Simulation summary

crystal  case  theory  remark  σm at 100 eV [Å²]  σm at 300 eV [Å²]  σm at 1000 eV [Å²]  σm at 3000 eV [Å²]
two-atom system of uncharged Cr and Rb in free space  CM-frame energies, classical scattering off the repulsive wall of the lowest electronic state found  scalar-relativistic ωB97M-V  not checked against measurements  4.04  2.45  1.30  0.639